| Crystal | Space group | Case | Functional | Remark | Directional harmonic mean hole mass ⟨1/mh*⟩⁻¹ [mₑ] |
|---|---|---|---|---|---|
| B2SbP | Pmc21 | - | HSE06 | - | 0.316 |
| HfTiS4 | P-3m1 | 3/3 SL | r2SCAN+D3(BJ) | - | 1.212 |
| Ag2AlGaO4 | P-6m2 | 2/2 SL | r²SCAN | doubtful | 1.300 |
| PtGeTe | P213 | - | r²SCAN | - | 0.202 |